First-principles data

1. 4H-carborundum, Al-F pair (Al_Si–F_i), 4H polytype, charge -1, spin 1/2, on the hexagonal site of Si, about C1 symmetry, nucleus: Si with 4 C at 1.83 to 1.89 Å, 1.83 Å from the atom with the most spin, mean of 2 alike: hybrid DFT (HSE06) (remark: this charge is never the stable one) net spin on the atom (in its Voronoi cell) 0.011 electrons, net s spin on the atom (in its PAW sphere) -0.003 electrons, net p spin on the atom (in its PAW sphere) -0.006 electrons, net d spin on the atom (in its PAW sphere) 0.013 electrons
2. m-hafnium dioxide, Zr-O pair (Zr_Hf–O_i), charge +1, spin 1/2, about C1 symmetry, nucleus: Zr with 8 O at 2.10 to 2.29 Å, part of the defect, 2.18 Å from the atom with the most spin: hybrid DFT (HSE06) (remark: this charge is never the stable one) net spin on the atom (in its Voronoi cell) -0.014 electrons, net s spin on the atom (in its PAW sphere) -0.003 electrons, net p spin on the atom (in its PAW sphere) -0.001 electrons, net d spin on the atom (in its PAW sphere) -0.010 electrons
3. rutile titanium(IV) oxide in P42/mnm, substitutional Ir impurity at the Ti site, charge +2, spin 3/2, about D2h symmetry, nucleus: O with 3 Ti at 1.93 to 2.00 Å, 4.56 Å from the atom with the most spin, mean of 8 alike: r2SCAN on HSE06 geometries net spin on the atom (in its Voronoi cell) 0.006 electrons
4. m-zirconium oxide, Cl-F pair (Cl_O–F_O), charge +1, spin 1/2, on the O site with 3 Zr at a mean 2.09 Å and the O site with 3 Zr at a mean 2.09 Å, about C1 symmetry, nucleus: Zr with 7 O at 2.05 to 2.28 Å, 3.18 Å from the atom with the most spin: hybrid DFT (HSE06) net spin on the atom (in its Voronoi cell) 0.108 electrons, net s spin on the atom (in its PAW sphere) 0.007 electrons, net d spin on the atom (in its PAW sphere) 0.074 electrons, net f spin on the atom (in its PAW sphere) 0.001 electrons
5. c-elemental silicon, Au-Bi pair (Au_Si–Bi_Si), charge +1, spin 3/2, about C3v symmetry, nucleus: Si with 4 Si at 2.34 to 2.36 Å, 3.91 Å from the atom with the most spin, mean of 6 alike: DD-PBE0 on HSE06 geometries (remark: the ground state is unsure) net spin on the atom (in its Voronoi cell) 0.039 electrons
6. alpha-germanium, Ga-vacancy pair (Ga_Ge–V_Ge), at the measured lattice, charge -2, spin 1/2, about Cs symmetry, nucleus: Ge with 4 Ge at 2.45 to 2.52 Å, 2.52 Å from the atom with the most spin, mean of 2 alike: r2SCAN on HSE06 geometries (remark: probably depends on the cell's size; sensitive to the k-mesh) net spin on the atom (in its Voronoi cell) 0.059 electrons
7. zinc-blende GaAs in F-43m, Ga on As's site next to S on As's site, charge +1, spin 1, about Cs symmetry, nucleus: Ga with 3 As at 2.44 to 2.47 Å and 1 Ga at 2.52 Å, 2.52 Å from the atom with the most spin: r2SCAN on HSE06 geometries (remark: the ground state is unsure) net spin on the atom (in its Voronoi cell) 0.144 electrons
8. low quartz (silicon(IV) oxide), C-K pair (C_Si–K_i), charge 0, spin 1/2, about C1 symmetry, nucleus: Si with 4 O at 1.59 to 1.64 Å, 2.74 Å from the atom with the most spin: DD-PBE0 on HSE06 geometries net spin on the atom (in its Voronoi cell) 0.003 electrons
9. tetragonal hafnium(IV) silicate (HfSiO4) in I41/amd, Si-Si pair (Si_Hf–Si_Hf), charge +3, spin 3/2, about C1 symmetry, nucleus: Si with 4 O at 1.60 to 1.67 Å, part of the defect, 4.03 Å from the atom with the most spin: r2SCAN on HSE06 geometries net spin on the atom (in its Voronoi cell) 0.000 electrons
10. hexagonal gallium mononitride, Ca-Mn pair (Ca_Ga–Mn_Ga), charge -1, spin 2, about Cs symmetry, nucleus: Mn with 4 N at 1.87 to 2.04 Å, part of the defect and with the most spin: hybrid DFT (HSE06) net spin on the atom (in its Voronoi cell) 3.798 electrons, net s spin on the atom (in its PAW sphere) 0.025 electrons, net p spin on the atom (in its PAW sphere) 0.054 electrons, net d spin on the atom (in its PAW sphere) 3.631 electrons
11. hafnium zirconate (HfZrO4) in Pc, substitutional Sr impurity at the Hf site, polar orthorhombic phase, Hf and Zr in alternate (001) planes, charge -1, spin 1/2, about C1 symmetry, nucleus: Hf with 7 O at 2.04 to 2.25 Å, 3.15 Å from the atom with the most spin: hybrid DFT (HSE06) (remark: this charge is never the stable one) net spin on the atom (in its Voronoi cell) -0.004 electrons, net d spin on the atom (in its PAW sphere) -0.004 electrons
12. beta-trisilicon tetranitride, substitutional Se impurity at the N site, charge +2, spin 1/2, on the N site with 3 Si at a mean 1.73 Å, about C3h symmetry, nucleus: Se with 3 Si at 2.25 Å, part of the defect and with the most spin: PBEsol on HSE06 geometries net spin on the atom (in its Voronoi cell) 0.449 electrons